B3LYP-D4/C-PCM with no outer waters gives [RuF(OH)₂(H₂O)₃]+ (solvent: water) (octahedral, S = 1) a maximum harmonic vibrational wavenumber of 3792 cm^-1. B3LYP-D4/C-PCM with no outer waters gives aqueous [BiF2(H2O)5]⁺ (distorted pentagonal bipyramidal, singlet) a maximum harmonic vibrational wavenumber of 3835 cm^-1. B3LYP-D4/C-PCM with no outer waters predicts that the aqueous [Al(C₂H₇O₇P₂)(H₂O)₄]²⁺ ion (octahedral, singlet, ligand bound by 2 phosphoryl O, protonated at alcohol O and phosphoryl O ×3; ligand, in any protonation state: 1-hydroxyethane-1,1-diphosphonate) has a maximum harmonic vibrational wavenumber of 3807 cm^-1. B3LYP-D4/C-PCM with no outer waters predicts that the aqueous [Cu(C₃H₄N₂)₂(H₂O)₄]²⁺ ion (octahedral, doublet, ligand bound by 2 ring N, protonated at ring N ×2; ligand, in any protonation state: imidazole) has a maximum harmonic vibrational wavenumber of 3846 cm^-1. B3LYP-D4/C-PCM with no outer waters predicts that aqueous [MoO(O2)2(H2O)2] (distorted pentagonal bipyramidal, singlet, ligand bound by 4 O; ligand, in any protonation state: peroxide) has a maximum harmonic vibrational wavenumber of 3836 cm^-1. B3LYP-D4/C-PCM with no outer waters predicts that aqueous [Ag(NH3)(OH)] (linear, singlet) has a maximum harmonic vibrational wavenumber of 3800 cm^-1. B3LYP-D4/C-PCM with no outer waters predicts that aqueous-phase [RuO(O₂)(OH)₃]− (trigonal bipyramidal, triplet, ligand bound by 1 O; ligand, in any protonation state: peroxide) (remark: a ligand is largely a radical, so the oxidation state is only formal) has a maximum harmonic vibrational wavenumber of 3771 cm^-1. B3LYP-D4/C-PCM with no outer waters gives [Ni(C₂H₄NO₂)(H₂O)₄]+ (solvent: water) (octahedral, triplet, ligand bound by 1 amine N and 1 carboxyl O; ligand, in any protonation state: glycinate) a maximum harmonic vibrational wavenumber of 3826 cm^-1. B3LYP-D4/C-PCM with no outer waters gives aqueous [Ca(C2O4)(H2O)6] (dodecahedral, singlet, ligand bound by 2 carboxyl O; ligand, in any protonation state: oxalate) a maximum harmonic vibrational wavenumber of 3853 cm^-1. B3LYP-D4/C-PCM with no outer waters gives aqueous [Fe(C5H7O2)(H2O)4]²⁺ (octahedral, sextet, ligand bound by 2 carbonyl O; ligand, in any protonation state: acetylacetonate) a maximum harmonic vibrational wavenumber of 3814 cm^-1. B3LYP-D4/C-PCM with no outer waters gives [Sn(C₃H₄N₂)(OH)(H₂O)₂]+ (solvent: water) (distorted seesaw, singlet, ligand bound by 1 ring N, protonated at ring N; ligand, in any protonation state: pyrazole) a maximum harmonic vibrational wavenumber of 3825 cm^-1. B3LYP-D4/C-PCM with no outer waters predicts that the solute H₂SO₄ in liquid H2O (singlet, protonated at sulfuryl O ×2; ligand, in any protonation state: sulfate) has a maximum harmonic vibrational wavenumber of 3655 cm^-1.